When a germanium–nitrogen defect pair (Ge(Ga)–N(O)) in beta-Ga2O3 (No. 12) is calculated with DFT-r2SCAN, the (2+/1+) thermodynamic transition level above the valence band edge is -0.01 eV and the (1+/0) thermodynamic transition level above the valence band edge is 1.02 eV. When a strontium monovacancy in Sr2(CN2)Cl2 (No. 12) is calculated with r2SCAN with HSE06 band edges, the no. of unpaired electrons for defect charge +2 is 0.00, the no. of unpaired electrons for defect charge 0 is 0.00, the no. of unpaired electrons for defect charge -1 is 1 and the no. of unpaired electrons for defect charge -2 is 0.00. When the (10-1) face of YSc3O6 (yttrium scandium oxide) (No. 11) (terminated by ScO over O, from the bulk band edges) is calculated with DFT-HSE06, the electron affinity is 3.4 eV. When the (010) face of ZrTaO4 (zirconium tantalum oxide) (No. 14) (terminated by O over O and ZrTa) is calculated with DFT-r2SCAN, the Δz of surface O (positive away from the slab center) is -0.01 Å. When Ga on Al's site next to interstitial H in α-Al2O3 (R-3c) is calculated with DFT-HSE06, the magnetic moment (q = +1) is 0 Bohr magnetons and the magnetic moment (q = -1) is 0 Bohr magnetons. When a substitutional terbium impurity at the strontium site in SrGa2O4 (strontium gallium oxide) (No. 14) (4e site, x = 0.2, y = 0.15, z = 0.2, in the growth limit that most favours the defect) is calculated with r2SCAN with HSE06 band edges (remark: further charges may be stable), the defect formation energy of the +1 charge state for EF at the valence band edge is -2.71 eV. When a phosphorus antisite on the aluminum site in InAlP2 (indium aluminum phosphide) (No. 122) is calculated with r2SCAN with HSE06 band edges, the PL FWHM (300 K, hole capture, initial charge +1) is 0.30 eV. When the Sr2SiO3Cl2 (101) surface (No. 87) (terminated by a half-occupied layer of Cl over Sr, OCl, Sr, Cl, O, a half-occupied layer of Cl and SrSi) is calculated with DFT-r2SCAN, the Δz of surface Cl (positive away from the slab center) is -0.18 Å. We ran DFT-HSE06 on a substitutional nitrogen impurity at the oxygen site in BaSr2GaO4F (No. 140) and found that its (0/1-) thermodynamic transition level above the valence band edge is 2.64 eV and its (0/1-) thermodynamic transition level below the conduction band edge is 3.09 eV. We ran DFT-r2SCAN on a neutral terbium monovacancy in TbPd2Ge2 (terbium palladium germanide) (No. 139) (μ_Tb at the Tb-rich limit) and found that its unrelaxed defect formation energy is 4.35 eV and its ΔM_tot (excluding 4f moments) is 0.0 Bohr magnetons. When a random alloy of CuAl0.9Sc0.1O2 (R-3m) is calculated with DFT-HSE06, the theoretical band gap is 3.5 eV. We ran r2SCAN+rVV10 with HSE06 band edges on a substitutional magnesium impurity at the copper site in KCuS (potassium copper sulfide) (No. 62) (under the most favorable growth conditions for the defect) and found that its formation energy ΔEf with the Fermi level at the center of the bandgap is 2.52 eV. When the Sr2P4O12·6H2O (100) surface (No. 2) (terminated by Sr over O) is calculated with DFT-r2SCAN, the azimuthally averaged tensile surface stress is 0.1 N/m. When the (010) face of MgZn3F8 (magnesium zinc fluoride) (No. 8) (terminated by MgZn3F8 over MgZn3F8) is calculated with DFT-r2SCAN, the surface energy per unit area is 0.5 J m-2. When a gallium monovacancy in Sr5Ga6O14 (strontium gallium oxide) (No. 14) (4e site, x = 0.39, y = 0.06, z = 0.21, in the growth limit that most favours the defect) is calculated with r2SCAN with HSE06 band edges (remark: further charges may be stable), the defect formation energy of the -3 charge state for EF at the valence band edge is 10.59 eV. When a substitutional antimony impurity at the germanium site in clinopyroxene MgGeO3 (No. 15) is calculated with r2SCAN with HSE06 band edges, the PL FWHM (300 K, hole capture, initial charge 0) is 0.73 eV. We ran DFT-r2SCAN on the (01-12) surface of Ba3ZnNb2O9 (P-3m1) (ending in half a plane of O over BaNbO, from the bulk band edges) and found that its electron affinity is 2.4 eV. When an aluminum–nitrogen defect pair (Al(La)–N(O)) in A-type La2O3 is calculated with PBE0, the pairing energy for (Al(La)-N(O))^{1-} from Al(La)^{0} + N(O)^{1-} (isolated defects minus complex) is 0.19 eV. We ran DFT-HSE06 on C on O's site in CaP2O6 (Cc) (site 4a at 0.11 0.1 0.54) and found that its (2+/1+) thermodynamic transition level above the valence band edge is 1.47 eV, its (2+/1+) thermodynamic transition level below the conduction band edge is 6.22 eV, its (1+/0) thermodynamic transition level above the valence band edge is 3.55 eV, its (1+/0) thermodynamic transition level below the conduction band edge is 4.14 eV, its (0/1-) thermodynamic transition level above the valence band edge is 4.27 eV and its (0/1-) thermodynamic transition level below the conduction band edge is 3.42 eV. When a small electron polaron in Ba2Zr7O16 (barium zirconium oxide) (No. 148) is calculated with DFT-r2SCAN, the E_trap is 0.23 eV, the depth of the level below the bottom of the conduction band is 0.94 eV and the lattice deformation energy is 0.71 eV. We ran DFT-r2SCAN on diffusion of interstitial tin in 3C-SiC (q=+4) (remark: this method missed its lab check) and found that its activation energy for 3D migration is 4.88 eV. When a selenium monovacancy in K2ThSeS2 (No. 12) is calculated with r2SCAN+rVV10 with HSE06 band edges (remark: further charges may be stable), the zero-phonon line energy E_ZPL for capture of a hole by the defect with charge +1 is 1.89 eV, the dFC (hole capture, initial charge state +1) is 0.73 eV, the mean phonon energy ħω for hole capture at q = +1 is 21 meV, the lower bound on the Huang–Rhys factor S for hole capture in charge state +1 is 34.1, the classical activation barrier to radiationless hole capture at a centre of charge +1 is 0.46 eV and the peak photon energy emitted if hole capture by the +1 charge state is radiative is 1.16 eV. We ran DFT-HSE06 on a copper monovacancy in Cu2Al2Te3Se (No. 5) and found that its (0/1-) thermodynamic transition level above the valence band edge is 0.06 eV and its (0/1-) thermodynamic transition level below the conduction band edge is 1.99 eV. When Li2Cd(CO3)2 (No. 148) is calculated with r2SCAN+rVV10, the theoretical min. direct gap is 4.90 eV.